DFT results

| crystal | system | method | remark | XPS chemical shift ΔEb of the O 1s level relative to its mean in the defect-free film [eV] |
|---|---|---|---|---|
| amorphous phase of In-Ga-Zn-O with 2:1:1 cation stoichiometry | O atom (neighbours Zn at 2.04 Å (which has 4 O), In at 2.18 Å (5 O), In at 2.20 Å (5 O), In at 2.25 Å (6 O)), defect-free, quenched sample 3 | LAK ΔSCF on r²SCAN geometries | not checked against measurements; a learned potential made the glass | 0.14 |